First-principles data

r²SCAN run on Ba3GaO5 [#140] finished: calculated band gap in the semiconducting spin channel = 5.16 eV
r²SCAN run on BaLaNi2As2 [#164] finished: elastic constant C11 = 142 GPa, elastic constant C12 = 70.4 GPa, elastic constant C13 = 47.4 GPa, elastic constant C33 = 127 GPa, elastic constant C44 = 38.0 GPa, elastic constant C14 = -1.4 GPa
r²SCAN run on ordered Mg0.5Cd0.5S [#31] finished: average QTAIM charge of Mg = 1.69 e, average QTAIM charge of Cd = 0.90 e, average QTAIM charge of S = -1.30 e
r²SCAN run on Au5Zn7 [C2/m] finished: Bader volume averaged over Au sites = 21.5 Å3, Bader volume averaged over Zn sites = 13.0 Å3
r²SCAN run on EuAt2·2H2O [C2/c] finished: Eu magnetic moment = 6.86 μ_B
r²SCAN run on SrPtZnGe2 [#119] finished: CIE 1976 lightness = 71, color coordinate a* = -2, colour coordinate b* = -9, C* value in CIELAB color space = 9
r²SCAN run on Co2RhAl8 [#71] finished: electric field gradient Vzz at Co = 2.73 ×10²¹ V/m², EFG asymmetry parameter η at the Co site = 0.02, Co NQCC (absolute value) = 27.7 MHz, highest Co NQR frequency = 5.93 MHz, electric field gradient Vzz at Rh = -3.05 ×10²¹ V/m², EFG asymmetry parameter η at the Rh site = 0.09
r²SCAN run on Y5Ag4Zn [#123] finished: resistivity × MFP, worst axis = 20.0 ×10⁻¹⁶ Ω m²